Calculated properties

formula	space group	system	method	density of states within about 0.4 eV of the Fermi level [states/eV per atom]
Ge2Si2C	Imm2, #44	B substituting for Si (site 1 of 4), 1 in every 20 substituted	LDA	0.102